At the r2SCAN+rVV10 level, C₁₂H₁₂Ag₂N₈Zn in No. 114 shows an elastic constant (C11) of 46.2 GPa, an elastic constant (C12) of 10.1 GPa, an elastic constant (C13) of 16.2 GPa, an elastic constant (C33) of 27.7 GPa, an elastic constant (C44) of 11.0 GPa and an elastic constant (C66) of 8.0 GPa.

According to r²SCAN, CaY2ScAs4 in P2/m has a nearest neighbours (Sc–As) of 2.82 Å, a nearest neighbours (Y–As) of 2.86 Å and a nearest neighbours (Ca–As) of 2.91 Å.

At the r²SCAN level, Zr₄CS in No. 12 (remark: elastically unstable) shows an elastic constant (C46) of -19.2 GPa.

According to r²SCAN, Sr₂Ir₃ZnSi₄ in No. 115 has an energy of formation of -0.7 eV per atom.

According to r²SCAN, Ca2Ag3Zn in Fmmm has an absorption of a small sphere in water (400 to 700 nm) of 25 μm²/μm³ and an absorption of a small sphere in water (700 to 1350 nm) of 7.6 μm²/μm³.

At the r²SCAN level, SrLa₈Co₂ in No. 12 shows a width of hyperbolic range of 0.00 eV and a mean interband ε2 from 800 to 2500 nm of 44.

At the r²SCAN level, Ta₃Mo in No. 129 shows a states at the Fermi level of 1.09 per eV per atom.

At the r²SCAN level, La₃Pt₇Cu₂ in No. 166 shows a reflectance (450 nm) of 54 %, a reflectance (550 nm) of 57 %, a reflectance (633 nm) of 57 % and a reflectance (650 nm) of 58 %.

According to r²SCAN, Sc4Mg5Zr in P4/mmm has a unscreened plasma energy of free electrons of 2.90 eV, a least unscreened plasma energy over polarisations of 2.16 eV, a lowest plasmon of 12.26 eV, a plasmonic quality −ε1/ε2 at 633 nm of 0.13, a sunlight absorbed by an opaque piece of 42 % and a daylight through a 10 nm film of 24 %.

At the r2SCAN+rVV10 level, Rb₂PdBr₂Cl₂ in No. 25 shows a nearest neighbours (Pd–Cl) of 2.34 Å, a nearest neighbours (Pd–Br) of 2.44 Å and a nearest neighbours (Rb–Cl) of 3.32 Å.

According to r²SCAN, Fe5ZnGa2 in I4/mmm has a quadrupole coupling size (Ga) of 19.4 MHz and a highest NQR line (Ga) of 9.72 MHz.

According to r²SCAN, Y₃RhIn₅ in No. 189 has a reflectance (450 nm) of 51 %, a reflectance (550 nm) of 49 %, a reflectance (633 nm) of 55 % and a reflectance (650 nm) of 53 %.